Computed values

Crystal & Space group & Theory & Result \\
\hline
hexagonal Cu3Ta7O19 (10-12) surface & P6_3/m & PBEsol & surface energy γ 1.25 J/m^2 \\
rhombohedral Li3Cd28VSe32 & R3 & r2SCAN+rVV10 & mass density 5.37 g/cm^3; decomposition energy ΔEd (compound minus competing phases) 30 meV atom⁻¹; cohesive energy of the solid 2.83 eV per atom \\
trigonal BaPbSnTeSe2 & P3m1 & an optimally tuned hybrid with spin-orbit coupling & theoretical energy gap 1.08 eV \\
tetragonal KMn5Ge3 & P4/mmm & r2SCAN & mean specific surface energy of the Wulff polyhedron 0.65 J/m^2; percentage area of the main crystallographic form in the equilibrium habit 50 %; particle flatness (Wulff model) 2.75; elongation of the equilibrium morphology 1; Wadell sphericity of the Wulff polyhedron 0.78; formation energy E_f of 5 nm NPs -0.012 eV per atom \\